Computed values

ScHfN2 (P4/mmm) | r²SCAN | Tc assuming an effective Coulomb repulsion μ* of 0.10 1.8 K | Tc assuming an effective Coulomb repulsion μ* of 0.16 0.26 K
CaAu (Cmcm) | r²SCAN | Tc assuming an effective Coulomb repulsion μ* of 0.10 0.14 K | Tc assuming an effective Coulomb repulsion μ* of 0.16 0.00 K
YIrSi₃ (I4mm, no. 107) | PBEsol + SOC | Tc assuming an effective Coulomb repulsion μ* of 0.10 0.57 K | Tc assuming an effective Coulomb repulsion μ* of 0.16 0.00 K
PtB (P-3m1) | PBEsol + SOC | Tc assuming an effective Coulomb repulsion μ* of 0.10 0.00 K | Tc assuming an effective Coulomb repulsion μ* of 0.16 0.00 K